Simulation summary

| Formula | Space group | System | Theory | Remark | Result |
|---|---|---|---|---|---|
| tungsten mononitride | #186 | uniaxial strain ε = +2% along [0001] | PET-OMat-S (machine-learned potential) | doubtful | strain-induced change in total energy 7.266 meV atom⁻¹; stress along the uniaxial loading direction (positive for tension) 11.89 GPa |
| FeNi$_{2}$Pt | #51 | +1.5% (100) biaxial strain | PET-OMat-S (machine-learned potential) | - | strain-induced change in total energy 6.338 meV atom⁻¹; avg. in-plane stress (+ = tension) 5.360 GPa |
| MgSe$_{4}$Zn$_{3}$ | #156 | +4.5% (0001) biaxial strain | DFT-PBE | - | strain-induced change in total energy 28.18 meV atom⁻¹; avg. in-plane stress (+ = tension) 4.151 GPa |
| indium(II) selenide | - | nanosheet, in-plane strain: +2%, biaxial | PET-OMat-S (machine-learned potential) | - | strain-induced change in total energy 5.518 meV atom⁻¹; mean in-plane 2D stress (positive = tensile) 1.171 N/m |
| hexagonal lanthanum(III) oxide | #164 | ε = +1.5% along [1$\bar{1}$00], all other strain components zero | DFT (LDA) | - | strain-induced change in total energy 2.495 meV atom⁻¹; stress along the uniaxial loading direction (positive for tension) 3.332 GPa |
| Nb$_{3}$P$_{4}$Ta | #5 | uniaxial strain ε = +1% along [100] | PET-OMAD-S (machine-learned potential) | - | strain-induced change in total energy 1.599 meV atom⁻¹; stress along the uniaxial loading direction (positive for tension) 3.302 GPa |
| Fe3Co2 | I4/mmm | +0.75% biaxial strain in the (001) plane | MEAM (force field) | - | strain-induced change in total energy 0.747 meV atom⁻¹; avg. in-plane stress (+ = tension) 1.379 GPa |
| magnesium metagermanate | #155 | +1.6% biaxial strain in (11$\bar{2}$0), no Poisson relaxation | DFT-PBE | - | strain-induced change in total energy 5.746 meV atom⁻¹; avg. in-plane stress (+ = tension) 6.004 GPa |
| C$_{6}$Nb$_{3}$Ta$_{2}$V | #12 | +0.75% (100) biaxial strain | PET-OMAD-S (machine-learned potential) | - | strain-induced change in total energy 2.282 meV atom⁻¹; avg. in-plane stress (+ = tension) 4.562 GPa |
| copper(II) oxide | #131 | -0.8% (001) biaxial strain | PET-MAD-S 1.6 (machine-learned potential) | - | strain-induced change in total energy 0.834 meV atom⁻¹; avg. in-plane stress (+ = tension) -1.547 GPa |
| BiSbTe$_{2}$ | #156 | -1.2% (0001) biaxial strain | PBE+D3(BJ) | - | strain-induced change in total energy 2.053 meV atom⁻¹; avg. in-plane stress (+ = tension) -0.852 GPa |
| Ba$_{2}$CaO$_{12}$SrTi$_{4}$ | #139 | +2% biaxial strain in (110), no Poisson relaxation | rigid-ion Morse (force field) | - | strain-induced change in total energy 10.46 meV atom⁻¹; avg. in-plane stress (+ = tension) 6.472 GPa |